Computed values

According to rev-vdW-DF2, the reaction Ti(N(CH3)2)Cl* → TiCl* + N(CH3)2* on Si-terminated C49-TiSi2(021) (axes a < c < b) has a TS Ti···N distance (bond cleavage) of 3.05 Å, an imaginary frequency of the transition state (magnitude, rigid slab) of 38 cm⁻¹, a Bader charge on the adsorbate in the transition state (net) of 0.02 e and a zero-point vibrational energy correction to the forward reaction barrier of -0.02 eV.
According to optB88-vdW//rev-vdW-DF2, the reaction MoCl4* + H* → MoCl3* + HCl* on Mo/N-terminated β-Mo2N(001) (remark: this method puts whole depositions too far uphill) has a Δ_rE for separately adsorbed species of 2.24 eV.
According to ωB97M-V//ωB97X-D3(BJ), the gas-phase dissociative electron attachment e⁻ + SnMe(OMe)3 → Sn(OMe)3⁻ + CH3 (remark: not checked against measurements) has a thermodynamic energy threshold E_thr at 0 K of -0.23 eV.
At the TASK level, N substituting for O near the a-Al2O3/a-InGaZn4O7 interface (at a depth of 6.4 Å in amorphous InGaZn4O7 from interface 1) (remark: one site in one model; a metastable level in HSE06; the glass itself may hold the carrier; includes a wider rearrangement of the stack; the same calculation in HSE06 missed its lab check) shows a +1/0 trap level above the valence band edge of amorphous InGaZn4O7 of 0.71 eV.
According to TASK on r2SCAN geometries, Tl-doped SiGe (F-43m, 3.7×10²⁰ cm⁻³, 1.56% of Ge sites substituted) (ordered alloy, periodically repeated neutral dopants, lattice constants fixed at the undoped r2SCAN values, no SOC) (remark: the same calculation in HSE06 missed its lab check) has a conductivity effective mass of the undoped host with the same number of holes in the rigid-band model of 0.273 m₀ and an unscreened plasma frequency ħω_p (rigid-band model of the undoped host, same hole density) of 1.36 eV.
At the transition-state theory on rev-vdW-DF2//r2SCAN+rVV10 level, butanal adsorbed on hydroxylated (-111) surface of monoclinic ZrO2, with 4.5 bridging OH groups per nm² (lateral cell area 1.33 nm², under 10 Pa of gas) (remark: not checked against measurements; includes a rearrangement of the surface) shows a log10 of the equilibrium fractional coverage of the molecular (non-dissociated) precursor state at 250 °C, ignoring its reactions of -4.5.
According to DD-RSH-CAM, Si substituting for Y in YAl3N4 (#8) (ordered alloy) (remark: this method missed its lab check) has a max. stable charge state q of 1 e and a lower end of the stable charge-state range of 0.00 e.
According to r2SCAN+rVV10, a surface O atom (bonded to H and Ga, and to Hf of the adsorbate; donating an H bond to O; level with the adsorbate-free surface's top heavy atom; one of 3 alike) beside the adsorbed product of the step O-H* + HfCl4 → O-HfCl3* + HCl on OH/H2O-terminated GaN(0001) (3:1, one adsorbate on each top Ga atom) (coverage = 0.95/nm2) (remark: the slab has an unscreened polarization field; the surface is metastable, as it has a lower form; the product may have lower forms) has a bond length d(O-H) of 0.99 Å, a bond length d(O-Ga) of 1.88 Å, a length of the O-Hf bond to the adsorbed species of 2.18 Å and a H···O hydrogen-bond length (as donor) of 1.98 Å.
According to scalar-relativistic ωB97M-V, a single gas-phase pair of neutral Ar and V atoms (classical trajectories on the repulsive branch of the lowest potential curve found, at the stated c.m. energy) (remark: not checked against measurements) has a transport cross-section σ_tr at E = 100 eV of 3.37 Å², a transport cross-section σ_tr at E = 300 eV of 1.92 Å², a transport cross-section σ_tr at E = 1000 eV of 0.943 Å² and a transport cross-section σ_tr at E = 3000 eV of 0.429 Å².
At the transition-state theory on r2SCAN+rVV10 level, one CO molecule in Si22C22O33H66 supercell representing low-k OSG (SiCOH) with one terminal methyl per Si (at the bottleneck in one periodic cell, closest contact 2.38 Å between O of the gas and H of the glass, opening centred 1.5 Å from the nearest atom of the undisturbed structure) (remark: not checked against measurements; the glass is a bond-switching model; uncertain by an order of magnitude or more; a real film may be far more permeable) shows a log10 of that cell's dilute-gas permeability in mol/(m s Pa) at 25 °C of -22.5, a log10 of that cell's dilute-gas permeability in mol/(m s Pa) at 200 °C of -19.7 and a log10 of that cell's dilute-gas permeability in mol/(m s Pa) at 400 °C of -18.2.
According to PBEsol, Cr on Ti's site in rock-salt TiC (Fm-3m) (remark: not checked against measurements) has a formation energy change ΔE_form for a -1.5% hydrostatic change in cell volume of -104 meV, a formation energy change ΔE_form for a +1.5% hydrostatic change in cell volume of 100 meV, a formation energy relative to the unstrained crystal at -2% biaxial strain in the (001) plane of -233 meV, a formation energy change ΔE_form (uniaxial stress ∥ [100], -1% strain) of -46 meV and a formation energy change ΔE_form (uniaxial stress ∥ [100], +1% strain) of 40 meV.
At the PBEsol ΔSCF on r2SCAN geometries level, an O atom (bonded to 2 Si at 1.71 Å and 1 Ti at 2.19 Å; 2.1 Å into the amorphous SiO2 from the electrode's outer plane) in a stack of TiN(001)/a-SiO2/TiN(001) MIM structure with 1.7 added oxygen atoms per nm² (remark: atoms' shifts narrowly missed their lab check; one small model of the interface; the oxide's binding energies are probably too high) shows a Fermi-level-referenced O 1s binding energy (calibrated with one measured line) of 532.61 eV.
At the PBEsol + Boltzmann transport with a constant mean free path level, NaLuPd6O8 (#200) (r2SCAN-relaxed structure) (remark: the same calculation in r2SCAN missed its lab check; it has a gap, or nearly one, in some functional, so may be no metal) shows a Hall carrier concentration n_H at 295 K (from the magnitude of the mean R_H) of 6.26 ×10²² cm⁻³ and a ratio of Hall mobility to mean free path (in nm) at 295 K of 0.133 cm²/(V s).
According to PBEsol, anatase TiO2 with 4 interstitial H and 1 Ti vacancy in 8 formula units (stress-free P1 structure, lowest-energy arrangement identified, parent anatase axes, a ≤ b) (remark: the same calculation in r2SCAN+rVV10 missed its lab check) has a soft-mode frequency along the a axis of 262 cm⁻¹, a soft-mode frequency along the b axis of 138 cm⁻¹, a frequency of the soft mode polarized along c of 283 cm⁻¹, a proportion of the ionic dielectric response along a arising from the soft phonon of 0.11, a relative contribution of the soft mode to the lattice dielectric constant along b of 0.17 and a soft-mode dielectric strength normalised to the sum over all polar phonons (E ∥ c) of 0.10.
At the r2SCAN+rVV10 level, the etch step *Si + *NH2 + HF(g) → *Si-F + NH3(g) (HF turning NH2 into NH3; once the site has reacted with 2 HF) on clean β-Si3N4(0001) surface (1.50 nm² slab model) (remark: the surface is metastable, as it has a lower form) shows a slab valence band maximum (VBM) including surface states, relative to vacuum, before reaction of -6.11 eV and a position of the slab's lowest empty level prior to reaction, with the vacuum level set to zero of -3.56 eV.
At the r2SCAN (VASP) level, Te_As at the (111) CTB in gallium(III) arsenide (#216) (ortho-twin, in the +1 charge state) (remark: not checked against measurements; uncertain by about 0.005 eV from the potential step across the fault) shows a dopant segregation energy at the site closest to the fault plane, taken from the side of the polar fault with the lower dopant energy, negative values meaning segregation is favored of -0.036 eV.